[transition-state theory on r2SCAN+rVV10] amorphous HfO2 film surface with an areal OH density of 6.7/nm², reaction O-H* + Hf(NMe2)4 → O-Hf(NMe2)3* + HNMe2 (Hf(NMe2)4 = tetrakis(dimethylamido)hafnium) at a full inhibitor layer of butyl(dimethylamino)dimethylsilane (bound by SiMe2(nBu)(NMe2) + H* → SiC6H15* + C2H7N; 2.5 per nm²), less one molecule per cell,, surface cell area 1.19 nm², p = 10 Pa (remark: not checked against measurements; one patch of a glass that a learned potential made; with estimated vibrations): log10(net TOF / s⁻¹) at 150 °C, without competing reactions = 0.6, log10(net TOF / s⁻¹) at 250 °C, without competing reactions = -0.8, log10(net TOF / s⁻¹) at 350 °C, without competing reactions = -1.7